Calculations on Mo4C3Si (space group Pmm2) with DFT (r2SCAN) yield a formation energy of 0.03 eV per atom.

Calculations on PdWTi2 (space group P4/mmm) with DFT (PBEsol) yield a formation energy of -0.37 eV per atom.

Calculations on Hg3Cd2S2Te3 (space group R3m) with r2SCAN+rVV10 yield a formation energy of -0.35 eV per atom.

With PET-OMAD-S (machine-learned potential), we obtain for ScTiRh (space group P4/nmm) a formation energy of -0.62 eV per atom.

Calculations on Sc6NiPd2Zn3 (space group Cmmm) with BEEF-vdW yield a formation energy of -0.56 eV per atom.

Calculations on In2Al3As3Bi2 (space group Imm2) with DFT (r2SCAN) yield a formation energy of -0.27 eV per atom.

With optB86b-vdW, we obtain for Al4Fe5Si (space group P4/mmm) (remark: doubtful: it includes the strain energy of another functional's geometry) a formation energy of -0.41 eV per atom.

With DFT-LDA, we obtain for ordered In0.5Ga0.5P (space group P3m1) a formation energy of -0.26 eV per atom.

Calculations on Zn2Ag2Y (space group I4/mmm) with SevenNet-l3i5 (machine-learned potential) yield a formation energy of -0.29 eV per atom.

With DFT (PBEsol), we obtain for Ga4CdP4S (space group R3m) a formation energy of -0.44 eV per atom.

With DFT (r2SCAN), we obtain for ZnBaSi3 (space group I-4m2) a formation energy of -0.17 eV per atom.

With r2SCAN+rVV10, we obtain for GaSc3O (space group Pm-3m) a formation energy of -1.70 eV per atom.

With hybrid DFT (HSE06), we obtain for ZnHgMg2Se4 (space group I-42m) a formation energy of -1.00 eV per atom.

Calculations on CsPbBr3 (space group Cmcm) with DFT (PBEsol) yield a formation energy of -1.42 eV per atom.

Calculations on AlBiPAs (space group Cc) with DFT (PBEsol) yield a formation energy of -0.10 eV per atom.

With DFT (PBEsol), we obtain for MgCdS2 (space group I-42d) a formation energy of -1.02 eV per atom.